Computed values

Hg$_3$S$_2$Se (C2/c, No. 15), at the lattice parameters of Pb$_3$S$_2$Se by DFT-r2SCAN → theoretical band-gap energy 0.46 eV
PtV$_5$ (Cmmm, No. 65) by r2SCAN+rVV10 → theoretical band-gap energy 0.00 eV
GaAl2B2P5 (Imm2) by DFT-HSE06 → theoretical band-gap energy 1.19 eV
AlScN$_2$ (P4/mmm, No. 123), pressure: 3 GPa by SCAN → theoretical band-gap energy 1.10 eV
NbTa$_3$N$_4$O$_4$ (Cm, No. 8) by DFT-HSE06 → theoretical band-gap energy 3.14 eV
HfSiO$_4$ (I4$_1$/amd, No. 141) by HSE03 → theoretical band-gap energy 6.93 eV [measured: HfSiO4 (amorphous): band gap = 6.0 eV]
Zn$_3$SSe$_2$ (P3m1, No. 156) by MVS → theoretical band-gap energy 2.74 eV
1T-SiTe$_2$ by M06-SX → theoretical band-gap energy 0.00 eV